Calculated properties

Calculations on an N atom (bonded to 2 N, and to Zr of the surface) of intact adsorbed benzotriazole on bare m-ZrO2(-111) surface (θ = 0.75 nm⁻²) with r2SCAN ΔSCF on r2SCAN+rVV10 geometries (remark: not checked against measurements) yield an initial-state part of the N 1s shift (relative to N bonded to 2 N in gaseous benzotriazole) of 2.18 eV.